Computed values

Q: What does r2SCAN meta-GGA give for GaZn3N3 (space group #8)?
A: The formation energy is -0.1 eV per atom.

Q: What does r2SCAN meta-GGA give for Ba2SnO3 (space group P21/c)?
A: The formation energy is -2.4 eV per atom.

Task: estimate the r2SCAN+rVV10 result for Y2CaPo4 (space group #12).
Answer: formation energy -1.4 eV per atom

Q: What does r2SCAN meta-GGA give for PtCo3 (space group #187)?
A: The formation energy is 0.0 eV per atom.

Task: estimate the r2SCAN+U result for RbFeO2 (space group P212121).
Answer: formation energy -1.8 eV per atom

Task: estimate the r2SCAN+rVV10 result for Cu3Ti3Sb4 (space group #43).
Answer: formation energy -0.1 eV per atom

Task: estimate the r2SCAN meta-GGA result for RuZnCu2O4 (space group #15).
Answer: formation energy -1.0 eV per atom

Task: estimate the r2SCAN+rVV10 result for Mo2Nb2CoS8 (space group #44).
Answer: formation energy -1.0 eV per atom

Q: What does r2SCAN+rVV10 give for MgB2C2 (space group #64)?
A: The formation energy is -0.2 eV per atom.

Task: estimate the DFT (PBEsol) result for Zn11Cr4TiN16 (space group P-4).
Answer: formation energy -0.3 eV per atom

Task: estimate the r2SCAN+rVV10 result for TiOF2 (space group P21/c).
Answer: formation energy -3.5 eV per atom

Q: What does r2SCAN meta-GGA give for Zn3Ge3N4 (space group #1)?
A: The formation energy is -0.2 eV per atom.

Task: estimate the r2SCAN meta-GGA result for GaNbWO6 (space group Cmmm).
Answer: formation energy -2.4 eV per atom

Task: estimate the r2SCAN meta-GGA result for MoAuN (space group #162).
Answer: formation energy -0.3 eV per atom

Task: estimate the r2SCAN meta-GGA result for Cu4YSrBaO8 (space group #38).
Answer: formation energy -1.9 eV per atom

Q: What does HSE06 hybrid DFT give for Ga4ZnAs4S (space group #160)?
A: The formation energy is -0.5 eV per atom.

Q: What does r2SCAN+rVV10 give for Sc2SiTe5 (space group #1)?
A: The formation energy is -0.9 eV per atom.

Q: What does r2SCAN meta-GGA give for Al5B3C6 (space group #8)?
A: The formation energy is -0.1 eV per atom.

Q: What does r2SCAN meta-GGA give for Sc3NbFe6Al2 (space group P3m1)?
A: The formation energy is -0.2 eV per atom.

Task: estimate the r2SCAN meta-GGA result for BaAgTe2 (space group P21/c).
Answer: formation energy -1.1 eV per atom

Task: estimate the r2SCAN meta-GGA result for O3-type sodium chromium disulfide.
Answer: formation energy -1.3 eV per atom

Task: estimate the r2SCAN meta-GGA result for CrSe (space group I4/mmm).
Answer: formation energy -0.6 eV per atom

Q: What does r2SCAN+rVV10 give for Pt2CoTe4 (space group #227)?
A: The formation energy is -0.2 eV per atom.

Task: estimate the r2SCAN meta-GGA result for Ge2TaO6 (space group #14).
Answer: formation energy -2.2 eV per atom